| Compound | Symmetry | Theory | Specific surface energy [J m⁻²] |
|---|---|---|---|
| monoclinic Pt₅P₅HS₅Cl₂(100) | Cc | r2SCAN meta-GGA | 0.04 |